Crystal  Space group  System  Functional  Average DOS within approximately ±0.2 eV of the Fermi level [states/eV per atom]  Strain energy [meV atom⁻¹]  Uniaxial stress σ (positive in tension) [GPa]
La-Ni compound La2Ni3  Cmce, no. 64  uniaxial [001] strain of +1%  GGA-PBEsol  0.844  0.209  0.405